Computed values

When a neutral N vacancy in LaCo<sub>2</sub>AsN [#63] (in the nitrogen-rich limit) is calculated with r2SCAN, the formation energy is 2.18 eV. When a neutral W vacancy in Sc<sub>6</sub>WO<sub>12</sub> [#148] (in the tungsten-rich limit) is calculated with r2SCAN, the formation energy is 15.34 eV.